First-principles data

an unsaturated bond on a Si atom bonded to three C atoms, close to the interface of SiO2 on 4H-SiC(11-20) (0.8 Å into the 4H-SiC from interface 1, total charge 0, reaction: Si-H + H2O → Si-OH + H2) was studied in HSE06 hybrid DFT (remark: one path at one site in one model; the reactants have a lower arrangement; the products have a lower arrangement; not checked against measurements), where its energy difference between final and initial states, E_f − Ei equals 1.17 eV.